rev-vdW-DF2 predicts that L1₁-ordered PtCu (at a pressure of 9 GPa) has a N(E) within ~0.2 eV of EF of 0.451 states/eV per atom and a mean magnitude of the group velocity on the Fermi surface of 7.090 10⁵ m/s.

LDA gives trigonal SnSiC (P-3m1) a N(E) within ~0.2 eV of EF of 0.115 states/eV per atom.